Hf2GaC in P63/mmc, (0001) facet; DFT (r2SCAN); γ_surf 2.2 J/m^2
BeZnSn2As4 in I-4, (112) facet; DFT (r2SCAN) (remark: may be polar); γ_surf 0.8 J/m^2
Hf6CoBi2 in P-62m, (21-30) facet, without spin polarization; DFT (r2SCAN); γ_surf 1.5 J/m^2
La4SiO2 in R-3m, (10-14) facet; DFT (r2SCAN); γ_surf 0.5 J/m^2
Ca7Tl3O2 in Cmmm, (110) facet; r2SCAN+rVV10; γ_surf 0.9 J/m^2
EuRhIn2 in Cmcm, (112) facet; DFT (r2SCAN); γ_surf 0.9 J/m^2
Ni6GaSi in P4/mmm, (112) surface; DFT (r2SCAN); γ_surf 2.0 J/m^2
CuMgAuSiTe4 in I-4, (101) facet; r2SCAN+rVV10; γ_surf 0.5 J/m^2
HgBeTe2 in I-42d, (110) facet; DFT (r2SCAN); γ_surf 0.3 J/m^2
FeCrTeO6 in P-421m, (210) facet; DFT (r2SCAN) (remark: may be polar); γ_surf 1.3 J/m^2
V2Mn3Al in P-3m1, (02-21) surface; DFT (r2SCAN); γ_surf 2.2 J/m^2
ZrAuIn in F-43m, (210) surface; r2SCAN+rVV10; γ_surf 2.0 J/m^2